First-principles data

## bixbyite In2O3 in Ia-3, Ge on In's site next to Mg on In's site, charge +1, spin 1/2, on the In site with 6 O at a mean 2.18 Å and the In site with 6 O at a mean 2.19 Å, about C1 symmetry, nucleus: In with 6 O at 2.14 to 2.27 Å, 4.59 Å from the atom with the most spin
DD-PBE0 on HSE06 geometries results
remark: a lower, rearranged state exists; the isotropic part lacks core polarization
¹¹⁵In isotropic hyperfine constant: -63.3 MHz
axial component of the ¹¹⁵In hyperfine tensor, (A∥ − a_iso)/2: 3.87 MHz

## zinc-blende InP in F-43m, Sn on In's site next to a vacancy of P, charge +1, spin 1/2, about Cs symmetry, nucleus: In with 3 P at 2.55 to 2.58 Å, with the most spin, mean of 2 alike
r2SCAN on HSE06 geometries results
remark: this charge is never the stable one; the isotropic part lacks core polarization; in a test radical the isotropic part was over 25% off the all-electron value
¹¹⁵In isotropic hyperfine constant: 841 MHz
axial component of the ¹¹⁵In hyperfine tensor, (A∥ − a_iso)/2: 49.8 MHz